Simulation summary

## amorphous form of InGaZnO4, Zn atom (neighbours O at 1.90, 1.96 and 1.99 Å; H at 1.63 Å; nearest metal Ga at 2.95 Å; 1.63 Å from the defect) at an O vacancy holding one H (charge +1; as H on metal; the missing O was bonded to 3 In and 1 Zn; nearest metals Zn at 1.8 Å, In at 2.2 Å, In at 2.3 Å, In at 2.5 Å and Zn at 3.0 Å)
LAK ΔSCF on r²SCAN geometries results
remark: not checked against measurements; a learned potential made the glass; without the cell's charged background, about 0.2 eV higher per unit of positive charge
zinc 2p core-level binding energy minus its mean value in the film without defects: 0.58 eV

## clean Ir(111) surface, Sn atom (in C6H18N3Sn; bonded to 3 N, and to Ir of the surface) of reacted Sn(NMe2)4 (split into C6H18N3Sn (on Ir) and C2H6N (on Ir)), coverage 0.98 per nm²
r²SCAN ΔSCF on r²SCAN+rVV10 geometries results
remark: not checked against measurements; other products may be lower
core-level Sn 3d5/2 binding-energy shift (relative to Sn bonded to 4 N in gaseous Sn(NMe2)4, after adding the adsorbate-free surface's work function): -0.15 eV
initial-state part of the Sn 3d5/2 shift (relative to Sn bonded to 4 N in gaseous Sn(NMe2)4, after adding the adsorbate-free surface's work function): 2.14 eV
final-state (screening) part of the Sn 3d5/2 shift (relative to Sn bonded to 4 N in gaseous Sn(NMe2)4, after adding the adsorbate-free surface's work function): -2.29 eV

## gas-phase reaction MoCl5 + Si(OOH)(OSiH3)3 → Mo(OOSi(OSiH3)3)Cl4 + HCl, second reactant: a molecular model of a hydroperoxide; surface modeled: silica
r²SCAN-D4//ωB97X-D3(BJ) results
remark: not checked against measurements; another of the model's groups binds in the highest saddle, which may lie too low
activation enthalpy ΔH‡ at 298 K for the doublet pathway from isolated reactants: -8.7 kJ/mol

## COOH adsorbed on Ru(0001) precovered with 1.9 (EtCp) per nm², 1.59 nm² cell
optB88-vdW//rev-vdW-DF2 results
remark: the same calculation in rev-vdW-DF2 missed its lab check on clean surfaces
formation energy relative to H2O(g), CH4(g) and H2(g): 0.93 eV

## bare TiN(100), reaction Ru(tmm)(CO)3 → Ru(tmm)(CO)2* + CO* (Ru(tmm)(CO)3 = tricarbonyl(trimethylenemethane)ruthenium) at a full inhibitor layer of 1-hexyne (bound by BuCCH → C6H9* + ½ H2; 5.6 per nm²), 1.78 nm² cell
optB88-vdW//r²SCAN+rVV10 results
remark: not checked against measurements; a higher saddle may lie on the way; a spectator ligand has slipped on or left its metal; an unconfirmed saddle; its electronic state is in doubt; the inhibitors move aside, over an unknown barrier
transition-state energy relative to the adsorbed state: 2.71 eV

## Si(100)-(2×1), with one H on each dimer atom, etch step (*Si)2SiH2 → the surface without it + SiH2(g) (SiH2 leaving; once the site has reacted with 1 H2), 1.18 nm² cell
HSE06-D3(BJ)//r²SCAN+rVV10 with a ωB97M-V cluster correction results
remark: r2SCAN+rVV10 missed its lab check on desorption
ΔE_rxn (to separated products): 4.80 eV

## a-Si3N4 with 4.3 NH2/nm² and 4.3 NH/nm², reaction N-H* + HfCl4 → N-HfCl3* + HCl at a full inhibitor layer of butylamine (bound by BuNH2 → C4H11N*; 1.7 per nm²), less one molecule per cell,, 1.16 nm² cell, gas at 10 Pa
transition-state theory on r²SCAN+rVV10 results
remark: not checked against measurements; from a constrained structure, not a true saddle; its edge-sharing tetrahedra may be unusually reactive; one patch of a glass that a learned potential made; the products lie above the transition state; the slab has a lower form; with estimated vibrations
log10 of the net turnover frequency in s⁻¹ at 150 °C, neglecting competing reactions: -3.9
log10 of the net turnover frequency in s⁻¹ at 250 °C, neglecting competing reactions: 0.0
log10 of the net turnover frequency in s⁻¹ at 350 °C, neglecting competing reactions: 2.7

## 2H-aluminum nitride, carbon interstitial (C_{i}), net spin 0 μB at charge +2 and 1 μB at charge +1, in a metastable form at charge +2
hybrid DFT (HSE06) results
remark: other motions may carry the capture; the carrier changes its orbital on the way; one vibration describes it poorly; such barriers missed their lab check, and real ones can be far lower
Marcus barrier height for electron trapping at the defect with charge +2: 0.73 eV